Calculations on the W interstitial ($\mathrm{W_{i}}$) in alpha-Al$_{2}$O$_{3}$ (spin state with total moment 0 μB for defect charge +4 and 1 μB for defect charge +3) with r2SCAN meta-GGA (remark: the same atoms are lower as another defect; one charge is never the lowest (negative U); the spin is unsure; it has rearranged away from the named sites; such barriers missed their lab check, and real ones can be far lower) yield a hole capture barrier E$_{b}$ (classical, CCD, initial charge state q = +3) of 0.42 eV and a hole capture barrier from Marcus theory (initial charge state +3) of 0.39 eV.
With HISS, we obtain for the Si–Mg complex (SiN–MgSi) in beta-Si$_{3}$N$_{4}$ (N site type: 3 × Si at mean 1.73 Å, spin polarization 1 μB at q = 0 and 0 μB at q = -1, metastable minimum used for q = -1) (remark: such barriers missed their lab check, and real ones can be far lower) a classical activation energy for electron capture at charge 0, from the CC diagram of 0.51 eV and a ΔE$_{b}$ for e⁻ capture (Marcus), initial charge state 0 of 0.44 eV.
Calculations on an O self-interstitial ($\mathrm{O_{i}}$) in ordered Hf$_{0.5}$Zr$_{0.5}$O$_{2}$ (space group Pc) (spin state with total moment 1 μB for defect charge +1 and 0 μB for defect charge 0) with r2SCAN meta-GGA (remark: one charge is never the lowest (negative U); the host also self-traps holes; from an extrapolated curve; such barriers missed their lab check, and real ones can be far lower) yield a hole capture barrier E$_{b}$ (classical, CCD, initial charge state q = 0) of 0.12 eV and a hole capture barrier from Marcus theory (initial charge state 0) of 0.14 eV.
Calculations on a Ga-for-Mg substitution (GaMg) in MgO (space group Fm-3m) (spin state with total moment 1 μB for defect charge 0 and 0 μB for defect charge -1) with DD-r2SCAN (remark: one charge is never the lowest (negative U); from an extrapolated curve; such barriers missed their lab check, and real ones can be far lower) yield a classical activation energy for electron capture at charge 0, from the CC diagram of 0.02 eV.